{"compound": "amorphous InGaZnO4", "system": "O atom (bonded to 2 In, 1 Ga and 1 Zn; 2.86 Å from the defect) at an O vacancy holding two H (charge 0; as two H on metals; the missing O was bonded to 3 In and 1 Ga; nearest metals Ga at 1.7 Å, In at 2.1 Å, In at 2.3 Å, In at 2.6 Å and Zn at 3.4 Å)", "method": "HSE06 on r2SCAN geometries", "remark": "such values missed their lab check; a learned potential made the glass; the sign means little, as η is near 1", "nuclear quadrupole coupling constant C_Q of ¹⁷O [MHz]": 2.21}